At the r2SCAN level, Ti_i in MgO (remark: the spin is unsure; a lower state may be missing; the guest may have taken a host atom's site) shows a unpaired electrons (charge +4) of 0.0.
According to r2SCAN, Y_Hf in ZrHfO4 (P-1) (atomically ordered alloy) has a unpaired electrons (charge +1) of 0.0, a unpaired electrons (charge 0) of 1 and a unpaired electrons (charge -1) of 0.0.
According to r2SCAN, Al_i in C (Fd-3m) (remark: the spin is unsure; a lower state may be missing) has a unpaired electrons (charge +3) of 0.0, a unpaired electrons (charge +2) of 1, a unpaired electrons (charge +1) of 0.0, a unpaired electrons (charge 0) of 1, a unpaired electrons (charge -1) of 0.0 and a unpaired electrons (charge -2) of 1.